Formula; Space group; System; Theory; Remark; Result
wurtzite AlN doped with 20.8% B on the cation sites; -; zero stress, one Al₃₈B₁₀N₄₈ special quasirandom structure (SQS), single-domain; r2SCAN+rVV10; not checked against measurements; "stiffness coefficient C11 446 GPa; stiffness coefficient C12 150 GPa; stiffness coefficient C13 124 GPa; stiffness coefficient C33 410 GPa; stiffness coefficient C44 136 GPa"
amorphous indium gallium zinc oxide with an atomic ratio of In:Ga:Zn = 4:1:1; -; "O atom (bonded to 1 In and 2 Ga; 3.25 Å from the defect) at an O vacancy (charge +2; the missing O was bonded to 1 In, 1 Ga and 2 Zn; nearest metals In at 2.3 Å, Zn at 2.4 Å, Zn at 2.5 Å, Ga at 3.1 Å and Zn at 3.2 Å)"; r²SCAN; "such values missed their lab check; a learned potential made the glass; includes a lasting rearrangement of the glass"; "¹⁷O QCC (C_Q) 5.04 MHz; EFG asymmetry parameter η 0.27"
substitution step from [MoO₂F₂(H₂O)₂] + HF to [MoOF₃(OH)(H₂O)] + H₂O in water; -; -; DLPNO-CCSD(T)/CBS//B3LYP-D4 plus ωB97M-V/SMD solvation with no outer waters; not checked against measurements, and ωB97M-V/SMD's mean absolute error on binding constants is 8.1 log units; common logarithm of the reaction equilibrium constant at 25 °C -8.5
bare TiN(100) surface versus an amorphous SiO₂ surface with 4.1 OH per nm²; -; "initial uptake of WF6 after the inhibitor acetic acid (100 Pa; a layer with a one-molecule gap in each cell wherever it stays), at 10 Pa precursor"; transition-state theory on r2SCAN+rVV10 (no better than guessing on published processes); "this method missed its lab check on sticking probabilities; first steps on ideal surfaces, not a film's selectivity; one patch of a glass that a learned potential made; the slab has a lower form; this approach missed its lab check on selectivity; uptake on TiN(100) is rough"; base-10 logarithm of the TiN(100)-to-SiO₂ uptake rate ratio at 250 °C 7.8
gaseous SnMe2(dmae); -; name: (2-dimethylaminoethoxo)dimethyltin; ωB97M-V//ωB97X-D3(BJ); not checked against measurements; adiabatic ionization energy 4.94 eV
ALD surface step MoF₆* + H* → MoF₅* + HF* on Mo(321) with 10.8 nm⁻² of preadsorbed H; -; simulation cell of 1.11 nm² in the surface plane; rev-vdW-DF2; "this method missed its lab check on clean surfaces' barriers; the barrier may be too low, as DFT didn't follow the whole path; only an estimate, as no saddle converged; the clean surface's value is doubtful"; ΔETS relative to the clean surface (gas-phase reference for both) 2.11 eV
HfZrO4; Pc; N on O's site, polar orthorhombic phase, Hf and Zr in alternate (001) planes, charge +3, at a 3-fold site of O, C1 symmetry; RPBE at r2SCAN's lattice; the structure may be metastable in r2SCAN; interatomic distance d_N–O from the defect N, averaged over 2 adjacent O atoms 1.460 angstrom
rs-ZnO with 4.17 cation% Li and 4.17 cation% In; -; σ = 0, single SQS configuration, Zn₄₄Li₂In₂O₄₈; r2SCAN+rVV10; -; "effective coordination number around O 5.9; d_mean(O), bond length 2.131 angstrom"
a vacancy of O at the 180° domain wall on (100) in polar orthorhombic (Pca21) Hf0.5Zr0.5O2; -; with the tetragonal pattern kept and the polar layers in register, cations ordered in planes that alternate along c, charge 0, defect at (0.25, 0.25, 0.25) of the non-polar parent's cell, 4-fold O site, one defect per 51 Å² of wall, wall moving with oxygen staying in its cation tetrahedron; r2SCAN on r2SCAN+rVV10 geometries; "not checked against measurements; depends on the cell's width"; barrier to domain-wall motion in the defect-free reference, same wall area 0.292 eV
amorphous InGaZnO4 (cooled at 3 K/ps); -; In atom (bonded to 5 O at 2.02 to 2.26 Å) (the higher in coupling of 2 such), defect-free, quenched sample 5; r2SCAN with semicore states; "such values missed their lab check, which had only other elements; a learned potential made the glass; the sign means little, as η is near 1"; ¹¹⁵In NQCC (C_Q) -206 MHz
amorphous HfO₂/monolayer WS₂ stack; -; "W atom (bonded to 6 S at 2.39 to 2.40 Å; 3.1 Å into the monolayer WS2 from the interface) in a stack"; PBEsol ΔSCF on HSE06+D3(BJ) geometries; "atoms' shifts narrowly missed their lab check; one small model of the interface"; "core-level W 4f binding-energy shift (relative to the mean line inside the monolayer WS2) 0.00 eV; initial-state part of the W 4f shift (relative to the mean line inside the monolayer WS2) 0.00 eV; final-state (screening) part of the W 4f shift (relative to the mean line inside the monolayer WS2) 0.00 eV"
monoclinic HfO₂; P2₁/c; substitutional gold impurity at the hafnium site, charge 0, spin 1/2, about C1 symmetry, nucleus: Hf with 7 O at 2.04 to 2.26 Å, 2.1 Å from the atom with the most spin; HSE06; "this charge is never the stable one; the isotropic part lacks core polarization"; "smallest-magnitude principal value of the ¹⁷⁷Hf hyperfine tensor -18.3 MHz; principal component of A(¹⁷⁷Hf) with the second-largest magnitude -19.1 MHz; principal component of A(¹⁷⁷Hf) with the largest absolute value -21.3 MHz"
gaseous MoCp2Me2; -; name: bis(cyclopentadienyl)dimethylmolybdenum; ωB97X-D3(BJ); -; "shortest Mo–C bond length (central atom to ligand) 2.224 angstrom; longest center-to-ligand Mo–C distance 2.349 angstrom; θ(C–Mo–C) 76 °; C–Mo–Cp bond angle 105 °; Cg–Mo–Cg angle (Cg = Cp ring centroid) 141 °"
substitution step from [TaO(OH)₃(H₂O)₂] + NH₃ to [TaO(NH₃)(OH)₃(H₂O)] + H₂O in water; -; -; DLPNO-CCSD(T)/CBS//B3LYP-D4 plus ωB97M-V/SMD solvation with no outer waters; not checked against measurements, and ωB97M-V/SMD's mean absolute error on binding constants is 8.1 log units; common logarithm of the reaction equilibrium constant at 25 °C 3.9
reaction in which OH⁻ cleaves the Ge–N bond of Ge(OH)₃-NH₂, a model fragment of an oxidised germanium nitride surface, in an aqueous medium; -; associative attack at 1 molar etchant, with 3 more water molecules included explicitly; ωB97M-V/C-PCM//B3LYP-D4; this method missed its lab check; "G(INT3, adduct) − G(separated reactants) at 25 °C -16.2 kJ/mol; G(TS4) − G(separated reactants) for Ge-N cleavage at 25 °C -14.4 kJ/mol; relative Gibbs energy of the post-reaction complex (25 °C, separated reactants as zero) -24.8 kJ/mol"
Ta₂O₅ with an amorphous structure; -; reaction Ta-O + HF → Ta-F + H-O of one molecule with one Ta-O bond, product, from one representative scissile bond (2.07 Å) with the attacked Ta centre bound to 6 O and the leaving-group O bound to 3 Ta at 106° and 106° to the scissile bond; r2SCAN+rVV10; "a learned potential made the glass; other bonds change too; the attacked bond doesn't fully break"; "attacked-Ta Bader charge 2.96 e; AIM charge on the departing oxygen atom -1.31 e; AIM charge on the fluorine atom from the reactant molecule -0.78 e; Bader charge q(H) of the transferred atom 0.65 e"
the gas-phase ligand exchange MoF6 + SiH(CH3)3 → MoHF5 + SiF(CH3)3; -; -; ωB97X-D3(BJ); -; "reaction entropy ΔSr (298 K, 1 bar) 23.4 J/(mol K); change in zero-point energy on reaction 2.2 kJ/mol"
4H-CSi; -; oxygen at an interstitial site next to oxygen at an interstitial site, 4H polytype, charge -1, spin 1/2, about C1 symmetry, nucleus: Si with 4 C at 1.86 to 1.90 Å, 1.86 Å from the atom with the most spin; PBEsol on HSE06 geometries; this charge is never the stable one; spin-up minus spin-down electron count in the atom's Voronoi cell 0.014 electrons
single Ir atom on freestanding 1T-HfS₂ monolayer with two S vacancies at nearest sites on opposite faces; -; -; r2SCAN+rVV10; "not checked against measurements; leaving the opening costs more"; barrier to cross the sheet from its landing position 2.43 eV
bare RuAl(110) surface; -; "Cl atom (in Cl4W; bonded to W; one of 2 alike) of reacted WCl6 (split into Cl4W (on Al and Ru) and 2 × Cl (on Al and Ru)), θ = 1.00 nm⁻²"; r2SCAN ΔSCF on r2SCAN+rVV10 geometries; "not checked against measurements; other products may be lower"; "ΔEB(Cl 2p3/2) relative to W-bonded Cl in WCl₆ gas with the surface's pre-adsorption work function added -2.33 eV; initial-state term of ΔEB(Cl 2p3/2) relative to Cl attached to W in WCl₆ gas, after adding the work function Φ of the adsorbate-free surface -0.44 eV; Cl 2p3/2 final-state shift (screening part only) vs. W-bonded Cl in WCl₆(g), after adding the adsorbate-free surface work function -1.89 eV"
amorphous indium gallium zinc oxide with an atomic ratio of In:Ga:Zn = 5:1:3; -; "O atom (bonded to 1 In and 3 Zn; 3.77 Å from the defect) at an O vacancy holding one H (charge +1; as H on metal; the missing O was bonded to 2 In, 1 Ga and 1 Zn; nearest metals Ga at 2.0 Å, In at 2.3 Å, In at 2.5 Å, Zn at 2.5 Å and In at 3.4 Å)"; r²SCAN; "such values missed their lab check; a learned potential made the glass"; "¹⁷O QCC (C_Q) 3.42 MHz; EFG asymmetry parameter η 0.42"
rhombohedral LiNbO₃; R3c; LiNbO₃ structure, (101̄0) biaxial tension, equal in-plane strains, zero out-of-plane normal stress; r²SCAN; -; "relative volume change at 6.9% biaxial strain 10.9 %; relative volume change at 8% biaxial strain 12.9 %; relative volume change at 10% biaxial strain 16.2 %"
aqueous cleavage of the As-O bond of As(OH)2-OAs(OH)2 (a cluster model of the native oxide of a III-V compound of As) by water; -; extra explicit H2O: 3, medium: pure water, mechanism: associative; ωB97M-V/SMD//B3LYP-D4; this method missed its lab check; "effective activation Gibbs energy at 25 °C (maximum rise above the lowest preceding minimum, reactants included) 83.0 kJ/mol; log10 of the pseudo-first-order Eyring rate constant per bond in s⁻¹ at 25 °C in pure water -1.7"
zinc blende GaN with Yb on 33.3% of the cation sites; -; stress-free, one quasi-random Ga32Yb16N48 cell; LDA; not checked against measurements; relative energy (wurtzite phase = 0) 63.0 meV per formula unit
gas-phase reaction GeCl2(SMe2) → GeCl2 + Me2S; -; -; CCSD(T)//PBE0-D3(BJ); not checked against measurements; bond dissociation energy at 298 K (as an enthalpy) 74.4 kJ/mol
Co(cyclo[CCHCHCHCH])Cp adsorbed on Co/Si-terminated CoSi(100); -; -; optB88-vdW//rev-vdW-DF2; the same calculation in rev-vdW-DF2 missed its lab check; ΔEf (vs. Co(s), CH₄(g), H₂(g)) 10.10 eV
CuCl₂ (001) surface; -; reaction Cu* + 2 Cl* + 2 PMe3(g) → Cu vacancy + CuCl2(PMe3)2(g) at a top Cu atom (originally bonded to 4 Cl), lateral cell area of 1.67 nm²; r2SCAN+rVV10; "not checked against measurements; a lower magnetic state may exist"; overall ΔE per removed atom 0.48 eV
aqueous conversion of [Sn(C6H6O7)(OH)2(H2O)2] (distorted octahedral, singlet, ligand bound by 1 alcohol O and 1 carboxyl O, protonated at carboxyl O ×2) to [Sn(C6H6O7)(OH)2(H2O)] (octahedral, singlet, ligand bound by 1 alcohol O and 2 carboxyl O, protonated at carboxyl O ×2); -; "balanced by liquid water; ligand, in any protonation state: citrate"; PBE0-D3(BJ)/SMD//B3LYP-D4 with no outer waters; not checked against measurements; ΔG° at 25 °C 11.5 kJ/mol
HfCl4 adsorbed on a free monolayer of WSe2; -; coverage 0.66 per nm², intact; rev-vdW-DF2//r2SCAN+rVV10; not checked against measurements; binding energy to the surface (negative if bound) -0.41 eV
gaseous SeCl(NMe2); -; -; PBE0-D3(BJ); -; "d(Se-Cl), centre to ligand 2.226 angstrom; d(Se-N), centre to ligand 1.777 angstrom; IAO atomic charge at the Se centre 0.41 e; Bader partial charge on the Se centre 0.69 e"
amorphous indium gallium zinc oxide with an atomic ratio of In:Ga:Zn = 1:4:1; -; "O atom (bonded to 1 Ga and 2 Zn; 3.67 Å from the defect) at interstitial H (charge +1; as a hydroxyl; nearest metals Ga at 2.5 Å, In at 2.7 Å, Ga at 2.8 Å, In at 3.1 Å and Ga at 3.2 Å)"; r²SCAN; "not checked against measurements; a learned potential made the glass; without the cell's charged background, about 0.2 eV higher per unit of positive charge; with the core hole its sign may differ"; "initial-state O 1s binding energy relative to the average for oxygen in the defect-free film 0.07 eV; O 1s binding energy shift in the initial-state approximation, relative to the same atom without the defect 0.20 eV"
amorphous Al₂O₃ with an unpassivated surface; -; ligand transfer O* + NbF5 → O-NbF4* + F*, which hands F to a top Al atom (originally bonded to 3 O), lateral cell area of 1.11 nm²; RPBE//r2SCAN+rVV10; "not checked against measurements; a higher saddle may lie on the way; a ligand has nearly transferred in the adsorbed state; one patch of a glass that a learned potential made; other bonds change too"; "activation barrier relative to the adsorbed state 0.31 eV; overall energy barrier (largest energy rise from any state to any later state) 0.41 eV"